Computed values

PBEsol on r²SCAN geometries run on clean (100) surface of aluminum, one impact of a neutral 25 eV Ar atom, incident along the normal, on a line that passes 1.06 Å from Al at the top and 1.96 Å from Al at the top, slab at 0 K (remark: not checked against measurements; one trajectory, not a mean) finished: post-impact energy of the relaxed slab and all species leaving it, kinetic energy excluded, with respect to the original slab and the isolated projectile = 1.32 eV
r²SCAN+rVV10 on r²SCAN geometries run on restructured model of amorphous Si3N4 containing NH2 and NH, one impact of a neutral 35 eV Ar atom, incident along the normal, aimed at a point 0.1 Å from the highest Si atom, on a line that passes 0.60 Å from H 0.7 Å above the top and 0.66 Å from N at the top, slab at 0 K (remark: not checked against measurements; a longer run might end differently; one trajectory, not a mean; a learned potential made the glass) finished: post-impact energy of the relaxed slab and all species leaving it, kinetic energy excluded, with respect to the original slab and the isolated projectile = 4.70 eV